DFT results

DFT-r2SCAN predicts that hexagonal ordered Mg$_2$RhGa$_{0.5}$Al$_{0.5}$ in P$\bar{6}$m2 has a 3p-projected electron count per Al site in the occupied bands of 2.7 and a centre of gravity of the occupied Al 3p states with respect to the Fermi energy of -2.82 eV.

DFT-r2SCAN gives hexagonal YPdCu$_4$ in P$\bar{6}$m2 a 4d-projected electron count per Y site in the occupied bands of 2.1, a centre of gravity of the occupied Y 4d states with respect to the Fermi energy of -2.91 eV, a 4d-projected electron count per Pd site in the occupied bands of 9.4, a centre of gravity of the occupied Pd 4d states with respect to the Fermi energy of -3.58 eV, a 3d-projected electron count per Cu site in the occupied bands of 9.8 and a centre of gravity of the occupied Cu 3d states with respect to the Fermi energy of -3.11 eV.

r²SCAN+U predicts that trigonal PbGaNpCl$_6$ in P$\bar{3}$1c has a 6d-projected electron count per Np site in the occupied bands of 1.6, a 5f-projected electron count per Np site in the occupied bands of 4.2, an occupied Np 5f band center relative to the valence band maximum of -0.36 eV, a 3p-projected electron count per Cl site in the occupied bands of 5.4 and an occupied Cl 3p band center relative to the valence band maximum of -3.23 eV.

r²SCAN+rVV10 predicts that V2TeSe3 in P-6m2 has a 3d-projected electron count per V site in the occupied bands of 3.8, a centre of gravity of the occupied V 3d states with respect to the Fermi energy of -2.18 eV, a 5s-projected electron count per Te site in the occupied bands of 1.8, a centre of gravity of the occupied Te 5s states with respect to the Fermi energy of -11.29 eV, a 5p-projected electron count per Te site in the occupied bands of 4.2 and a centre of gravity of the occupied Te 5p states with respect to the Fermi energy of -3.03 eV.

DFT-r2SCAN predicts that orthorhombic Ti$_3$TaC$_4$ in Cmmm has a 3d-projected electron count per Ti site in the occupied bands of 2.7, a 5d-projected electron count per Ta site in the occupied bands of 3.7, a 2p-projected electron count per C site in the occupied bands of 3.4 and a centre of gravity of the occupied C 2p states with respect to the Fermi energy of -3.76 eV.

DFT-r2SCAN predicts that CoRu7 in P-6m2 has a 3d-projected electron count per Co site in the occupied bands of 7.7, a centre of gravity of the occupied Co 3d states with respect to the Fermi energy of -2.46 eV, a 4d-projected electron count per Ru site in the occupied bands of 7.2 and a centre of gravity of the occupied Ru 4d states with respect to the Fermi energy of -3.33 eV.

DFT-r2SCAN gives monoclinic Dy$_3$Co$_2$Ge$_4$ in C2/m a 5d-projected electron count per Dy site in the occupied bands of 2.3, a centre of gravity of the occupied Dy 5d states with respect to the Fermi energy of -2.67 eV, a 3d-projected electron count per Co site in the occupied bands of 7.9, a centre of gravity of the occupied Co 3d states with respect to the Fermi energy of -2.09 eV, a 4s-projected electron count per Ge site in the occupied bands of 1.4 and a centre of gravity of the occupied Ge 4s states with respect to the Fermi energy of -8.98 eV.

r²SCAN+rVV10 gives K3CeU2Se6 in C2/m a 3p-projected electron count per K site in the occupied bands of 6.0, an occupied K 3p band center relative to the valence band maximum of -14.89 eV, a 5d-projected electron count per Ce site in the occupied bands of 1.7, a 4f-projected electron count per Ce site in the occupied bands of 1.3, an occupied Ce 4f band center relative to the valence band maximum of -0.49 eV and a 6d-projected electron count per U site in the occupied bands of 2.0.